bare W(110), band of the Mo-O stretch of O bonded to Mo and W (mixed with the W-O stretch of O bonded to Mo and W; one mode per cell) at the reacting site after the step MoO2Cl2 → MoOCl2* + O*, 1.1 nm² cell / r2SCAN+rVV10 (remark: the product may have lower forms) / mean length of the stretching bonds 1.905 Å / Cartesian force constant between the bond's two atoms (along the bond) 12.7 eV/Å² / share of the named motion in the band 58 %
monoclinic ZrO2 (P21/c), Nb on Zr's site next to Si on Zr's site, charge 0, spin 1/2, about C1 symmetry, nucleus: O with 1 Si at 1.68 Å, 2 Zr at 2.36 to 2.82 Å and 1 Nb at 2.51 Å, 2.51 Å from the atom with the most spin / HSE06 hybrid DFT / principal ¹⁷O hyperfine value (smallest in size) -0.73 MHz / principal ¹⁷O hyperfine value (middle in size) -1.90 MHz / principal ¹⁷O hyperfine value (largest in size) -5.77 MHz / core-polarization part of the isotropic ¹⁷O hyperfine coupling 0.20 MHz
α-quartz SiO2(10-10) with 7.6 vicinal silanols per nm², etch step (*O)2SiF2 + Cl2(g) → (*O)SiClF2 + *OCl (Cl2 breaking the Si-O back bond; once the site has reacted with 1 HF), 1.31 nm² cell / r2SCAN+rVV10 / change in the cell's outward dipole (with the products adsorbed, from the surface before the step) 0.12 e Å
(0001)-oriented AlN with three-quarters of a monolayer of fluorine atoms, referenced to the topmost aluminum layer, C atom (in C2H6Ga; bonded to 3 H and Ga, and to Al of the surface) of reacted GaMe3 (split into C2H6Ga (on Al and F) and CH3 (on Al)), coverage 1.00 per nm² / r2SCAN ΔSCF on r2SCAN+rVV10 geometries (remark: not checked against measurements; the slab has an unscreened polarization field; other products may be lower) / core-level C 1s binding-energy shift (relative to C bonded to 3 H and Ga in gaseous GaMe3) 0.89 eV / initial-state part of the C 1s shift (relative to C bonded to 3 H and Ga in gaseous GaMe3) 2.34 eV / final-state (screening) part of the C 1s shift (relative to C bonded to 3 H and Ga in gaseous GaMe3) -1.45 eV
GaN(0001), with OH on three in four of the top Ga atoms and H2O on the rest, C atom (in C5H16NSi, which has no bond to the surface; bonded to 3 H and Si; C-Si 1.87 Å) of reacted SiMe3(NMe2) (turned into C5H16NSi (with H from the slab, with no bond to the surface)), coverage 0.95 per nm² / HSE06 ΔSCF on r2SCAN+rVV10 geometries (remark: its lab check passed, but had no case like this; the slab has an unscreened polarization field; the surface is metastable, as it has a lower form; the slab's own field lowers the top's lines by roughly 0.2 eV against the substrate's; other products may be lower) / core-level C 1s binding energy (from the vacuum level of the adsorbate-free surface, calibrated to one measured line) 290.83 eV
interstitial hydrogen in amorphous indium gallium zinc oxide (In:Ga:Zn = 3:2:1), 174-atom sample no. 1 / HSE06 + transition-state theory with r2SCAN prefactors (remark: a learned potential made the glass; the activation energy is too high, to judge by measurements) / log10 of the defect's diffusivity in cm²/s (charge +1, at 100 °C) -16.5 / log10 of the defect's diffusivity in cm²/s (charge +1, at 200 °C) -13.4 / log10 of the defect's diffusivity in cm²/s (charge +1, at 300 °C) -11.4 / log10 of the defect's diffusivity in cm²/s (charge +1, at 400 °C) -10.0
reaction in which HF2⁻, accompanied by NH4⁺, splits the Si–N bond of the silicon nitride model fragment Si(OH)3-NHSi(OH)3 in an aqueous medium, 3 further explicit waters, etchant at 1 mol/L, its parts already together, associative path / ωB97M-V/SMD//B3LYP-D4 (remark: this method missed its lab check; the change with temperature is unreliable; ωB97M-V's Si-N barriers are far below those from measured etch rates) / Gibbs energy barrier at 80 °C (largest rise from the reactants or any minimum reached first) 61.6 kJ/mol / log10 of the Eyring rate per bond in s⁻¹ (80 °C, 1 mol/L of preassociated etchant) 3.8
aqueous reaction in which HF breaks the Ge-Ge bond of the Ge model cluster Ge(GeH3)(OH)F-GeH3, 3 further explicit waters, etchant at 1 mol/L, associative path / ωB97M-V/SMD//B3LYP-D4 (remark: this method missed its lab check) / Gibbs energy of the reactant complex relative to the separated reactants (25 °C) 21.9 kJ/mol / Gibbs energy of the first intermediate relative to the separated reactants (adduct, 25 °C) 35.0 kJ/mol / Gibbs energy of the second transition state relative to the separated reactants (Ge-Ge breaks, 25 °C) 138.6 kJ/mol / Gibbs energy of the second intermediate relative to the separated reactants (with the bond broken and a new group on the center, 25 °C) 128.4 kJ/mol / Gibbs energy of the product complex relative to the separated reactants (25 °C) 0.7 kJ/mol